| compound | symmetry | system | method | average DOS within approximately ±0.4 eV of the Fermi level [states/eV per atom] |
|---|---|---|---|---|
| ordered AlP0.8Sb0.2 | No. 160 | Se atom occupying a P lattice site (site 1 of 4), 1 in every 12 substituted | DFT-PBEsol | 0.142 |
| CuAl2-type Ta2Ni | - | Bi atom occupying a Ta lattice site, 1 in every 16 substituted | DFT-r2SCAN | 0.813 |